DFT results

We ran PBEsol on intermetallic CoNiAl (11-20) (#156) (5.2 Å thick film) and found that its surface energy is 2.0 J/m2.